Calculated properties

With DD-PBE0 on HSE06 geometries, we obtain for the Al(Zr)–Cl(O) pair in monoclinic ZrO2 [P2_1/c] (charge +1, spin 1/2, on the O site with 3 Zr at a mean 2.09 Å, about C1 symmetry, nucleus: Al with 5 O at 1.81 to 2.04 Å and 1 Cl at 2.31 Å, part of the defect, 3.16 Å from the atom with the most spin) (remark: this charge is never the stable one; the isotropic part lacks core polarization) an a_iso(²⁷Al) of 1.02 MHz and a b(²⁷Al) = (A∥ − A_iso)/2 of 0.58 MHz.
Calculations on the reaction O-H* + (O)2WF4* → (O)3WF3* + HF (later ligand exchange; following O-H* + WF6 → O-WF5* + HF and then O-H* + O-WF5* → (O)2WF4* + HF; the grafted W is bonded to two O and one OH of the surface) on hydroxylated Al2O3(0001) of the α phase, with 15.3 bridging OH groups per nm² (slab area 1.37 nm² per cell) with r²SCAN+rVV10 yield a zero-point-energy contribution to the activation barrier of -0.04 eV and a ΔZPE of the reaction to the separated products of -0.13 eV.
With HSE06, we obtain for the Be(Al)–Ge(Al) pair in wurtzite AlN (charge +1, spin 1/2, about C1 symmetry, nucleus: Al with 4 N at 1.86 to 1.90 Å, 1.89 Å from the atom with the most spin) (remark: the isotropic part lacks core polarization) an a_iso(²⁷Al) of -27.4 MHz and a b(²⁷Al) = (A∥ − A_iso)/2 of 1.08 MHz.
With r²SCAN+rVV10//rev-vdW-DF2, we obtain for SiH3Cl* → SiH3* + Cl* on a CoSi(100) slab (Co/Si-terminated) with a preadsorbed Cp coverage of 1.9 nm⁻² (cell cross-section 1.56 nm^2) (remark: the same calculation in rev-vdW-DF2 missed its lab check on clean surfaces' barriers; the barrier may be too high, as the path starts above the reactants' lowest state; the slab's lower magnetic state isn't used) an activation energy of the reverse reaction from the separately adsorbed products of 0.75 eV and an apparent activation energy relative to the gas-phase reactant of -1.29 eV.
Calculations on substitutional Mn_Al at the coincidence boundary between NiAl (110) and N-terminated wz-AlN (000-1) (substitutional at the Al site under greatest compression, 0.93 nm² per solute, 8:11 supercell matching, rotation 12.4°, in-plane strain in AlN of 3.7% and -2.7%) with r2SCAN (remark: not checked against measurements; an idealized interface, with no sites tried inside the AlN) yield a segregation energy relative to a substitutional site in bulk NiAl (negative = favorable segregation) of -0.22 eV.
With DD-PBE0 on HSE06 geometries, we obtain for the Al(Si)–Cl(C) pair in 4H-SiC (4H polytype, charge +1, spin 1/2, on the hexagonal site of C and the hexagonal site of Si, about Cs symmetry, nucleus: Al with 3 C at 1.91 Å and 1 Cl at 2.30 Å, part of the defect, 3.88 Å from the atom with the most spin) a ²⁷Al CQ of 29.0 MHz and a site spin magnetisation (Voronoi-cell integration) of 0.000 electrons.
With rev-vdW-DF2 on r²SCAN+rVV10 geometries, we obtain for Ca single atom on pristine GaS monolayer, free-standing (remark: not checked against measurements) an Eb for penetration through the sheet, from the landing site of 2.47 eV.
Calculations on the gas-phase abstraction Al(CH3CH(CH3)O)(CH3)2 + Cl → Al(CH3C(CH3)O)(CH3)2 + HCl with PW6B95-D3(BJ)//ωB97X-D3(BJ) yield an enthalpy of reaction at 298 K of -52.9 kJ mol⁻¹.
With B3LYP-D4/C-PCM, we obtain for the first transition state in the aqueous oxidation of the Si-Si bond of Si(OH)3-SiH2F (a cluster model of silicon) by HO2⁻ (3 further explicit waters, etchant at 1 mol/L, multistep oxidation; at this point: Si-O forms and H transfer) a d(Si–Si) for the bond to the leaving group of 2.358 angstrom and a modulus of the imaginary frequency ωi of 798 cm⁻¹.
Calculations on gaseous CoCp(CO) (name: carbonyl(cyclopentadienyl)cobalt) with binary-encounter-Bethe (BEB) theory on Hartree-Fock orbitals with an ωB97M-V threshold (remark: not checked against measurements) yield a Maxwellian EII rate coefficient at kT_e = 2 eV of 7.2e-16 m³/s and a Maxwellian EII rate coefficient at kT_e = 3 eV of 4.3e-15 m³/s.
With optB88-vdW//rev-vdW-DF2, we obtain for the surface reaction SiF2CH3(a) → CH3(a) + SiF2(a) on ZrSi2(021) terminated by Si (cell with c < a < b) (remark: not checked against measurements) a reaction energy at infinite separation of the adsorbed species of -0.09 eV.
With r²SCAN+rVV10, we obtain for a shorted capacitor of polar (Pca21) Hf0.5Zr0.5O2 (001) between O-ended RuO2(100) electrodes (8 cation planes thick, ordered alloy, rutile RuO2 strained to fit the film, abrupt single-domain model, polarization counted from cubic fluorite, with 1/2 O added for each outermost cation at its top interface) (remark: not checked against measurements; sensitive to spin; such voltages were far off in lab checks, mostly with the wrong sign) a built-in voltage Vbi (top minus bottom electron barrier, D = 0) of 1.46 V.